Crystal, Symmetry, Method, States at the Fermi level [per eV per atom]
ZnCu₂AsS₄, I4̄2m, DFT (r2SCAN), 0.38
In₄Pt₃Pd, R3, DFT (r2SCAN), 0.28
CuAcLaSe₄, P2₁/m, r2SCAN+rVV10, 0.078
Os₃PaRb₂O₁₂, C2, DFT (r2SCAN), 0.30
Ti3Cu4In2, P-3m1, DFT (r2SCAN), 0.37
RuNi₄Mo, C2/m, DFT (r2SCAN), 1.00
GaRhCaGe₂, I4̄m2, DFT (r2SCAN), 0.31
Zn₄ZrLa₃, P4/mmm, DFT (r2SCAN), 0.89
Ba6PSe4, Cmcm, r2SCAN+rVV10, 0.21
BiBa₂As, Cmcm, r2SCAN+rVV10, 0.13
Ca3MgPd8, R3m, DFT (r2SCAN), 0.60
Cu₃FeTi₈, P4/mmm, DFT (r2SCAN), 0.56
Au₃La₂Ge, Fmmm, DFT (r2SCAN), 0.56
Sc2ZrInN, P4/mmm, DFT (r2SCAN), 0.49
Sr4PdCu3, Pmm2, DFT (r2SCAN), 0.45
FeNi2, C2/m, DFT (r2SCAN), 0.73